titanium silicon carbide (P6<sub>3</sub>/mmc, hexagonal), Ru<sub>Si</sub> center by PBEsol on r2SCAN geometries (remark: not checked against measurements) -> E<sub>sol</sub>(Ru), μ_Ru = E<sub>bulk</sub>(Ru), μ_Si = E<sub>bulk</sub>(Si) 1.43 eV
an extra In atom in amorphous SiO2 of ordinary density, built by bond switching, charge 0, mean over cells' lowest sites by PBEsol on r2SCAN geometries (remark: not checked against measurements; the glass is a bond-switching model) -> heat of solution relative to bulk In 2.46 eV, E<sub>sol</sub> (ref. free In atom) -0.27 eV
molybdenum disilicide (I4/mmm, tetragonal), Zn<sub>Si</sub> center, chemical-potential range limited by precipitation of the pure elements or by vacancies forming spontaneously, without other compounds as competing phases by r2SCAN meta-GGA (remark: not checked against measurements; may not be converged with the cell's size) -> dissolution energy of Zn from bulk Zn (Mo-rich) 0.20 eV, dissolution energy of Zn from bulk Zn (Si-rich) 0.91 eV
titanium aluminide (P4/mmm, tetragonal), phosphorus trapped by the aluminum vacancy, P coordinated by 8 Ti and 4 Al, vacancy formation energy included, P from PH<sub>3</sub> releasing H<sub>2</sub>, removed Al referenced to elemental Al by r2SCAN meta-GGA (remark: not checked against measurements; run without spin, though r2SCAN would give the crystal moments) -> E<sub>sol</sub> (no ZPE) -0.49 eV, ZPE-corrected solution energy -0.70 eV
amorphous-phase Si<sub>4</sub>O<sub>5</sub>N<sub>2</sub>, one HCl molecule, lowest-energy interstitial site of one cell, centre 3.14 Å from the nearest pristine host atom, shortest contact with the host H···O 1.89 Å by r2SCAN on r2SCAN+rVV10 geometries (remark: not checked against measurements; a learned potential made the glass; for the intact gas, which may also react with the glass) -> solution energy (relative to the free gas, negative if bound) -0.20 eV
an extra Ga atom in hydrogenated amorphous silicon nitride (SiN:H) with 20% H, charge +1, Fermi level at mid-gap, mean over cells' lowest sites by r2SCAN meta-GGA (remark: not checked against measurements; the glass is a bond-switching model; the guest binds to a flaw of the glass in some cells) -> heat of solution relative to bulk Ga 1.24 eV, E<sub>sol</sub> (ref. free Ga atom) -1.60 eV
isolated Ru atom dissolved interstitially in a-C:H (H atomic fraction 36%), total charge -1, E<sub>F</sub> halfway between the band edges, sample mean over cells with the metal at each cell's lowest-energy site by r2SCAN+rVV10 on r2SCAN geometries (remark: not checked against measurements; the glass is a bond-switching model; the glass settled further in some cells) -> heat of solution relative to bulk Ru 3.36 eV, E<sub>sol</sub> (ref. free Ru atom) -3.31 eV
Mo2C (Pbcn), H trapped at a vacancy of Mo, H next to 3 Mo and 1 C, including the vacancy's formation, H taken from H2 gas, removed Mo referred to the pure element by r2SCAN meta-GGA (remark: not checked against measurements) -> E<sub>sol</sub> (no ZPE) 2.33 eV, ZPE-corrected solution energy 2.38 eV
interstitial Mo in amorphous Ta<sub>2</sub>O<sub>5</sub>, total charge +1, E<sub>F</sub> halfway between the band edges, sample mean over cells with the metal at each cell's lowest-energy site by HSE06 on r2SCAN geometries (remark: not checked against measurements; a learned potential made the glass) -> E<sub>sol</sub> (ref. free Mo atom) -4.23 eV
interstitial Ag in amorphous Ti<sub>35</sub>Al<sub>15</sub>N<sub>50</sub>, largest interstitial voids as initial sites, relaxed, arithmetic mean over sites by RPBE on r2SCAN geometries (remark: not checked against measurements; a learned potential made the glass) -> heat of solution relative to bulk Ag 1.88 eV
a-SiOCN containing 11 at.% H (Si<sub>40</sub>O<sub>40</sub>N<sub>18</sub>C<sub>10</sub>H<sub>14</sub> cell), one NO molecule, lowest-energy interstitial site of one cell, centre 2.69 Å from the nearest pristine host atom, shortest contact with the host N···H 2.44 Å by r2SCAN on r2SCAN+rVV10 geometries (remark: not checked against measurements; the glass is a bond-switching model; the search can miss sites where the gas takes an electron or reacts) -> solution energy (relative to the free gas, negative if bound) -0.15 eV
titanium carbide (Fm-3m, cubic), Si<sub>Ti</sub> center by RPBE on r2SCAN geometries (remark: not checked against measurements) -> E<sub>sol</sub>(Si), μ_Si = E<sub>bulk</sub>(Si), μ_Ti = E<sub>bulk</sub>(Ti) 4.19 eV
dimolybdenum nitride (I4<sub>1</sub>/amd, tetragonal), Si<sub>N</sub> center by optB86b-vdW on r2SCAN geometries (remark: not checked against measurements; the host's order may not be its lowest; the perfect host can distort, which makes this less sure) -> Si impurity formation energy, referenced to bulk Si and N<sub>2</sub> 4.21 eV
rhodium (Fm-3m, cubic), S<sub>i</sub> center, ground-state site, S–Rh coordination number 6, sulfur uptake from H<sub>2</sub>S with H<sub>2</sub> evolution by RPBE on rescaled r2SCAN geometries (remark: not checked against measurements) -> E<sub>sol</sub> (no ZPE) 2.06 eV, heat of solution with the ZPE correction calculated in r2SCAN 2.01 eV
WC (P-6m2), Mn on C's site, rich limits set by the pure elements or spontaneous vacancies, ignoring other compounds by r2SCAN meta-GGA (remark: not checked against measurements) -> dissolution energy of Mn from bulk Mn (W-rich) 5.22 eV, dissolution energy of Mn from bulk Mn (C-rich) 5.68 eV
aluminum (Fm-3m, cubic), N<sub>i</sub> center, ground-state configuration, N adjacent to 4 Al, N<sub>2</sub> gas as the N reservoir by r2SCAN+rVV10 on rescaled r2SCAN geometries (remark: the same calculation in r2SCAN missed its lab check on heats of solution) -> E<sub>sol</sub> (no ZPE) -0.92 eV, heat of solution with the ZPE correction calculated in r2SCAN -0.89 eV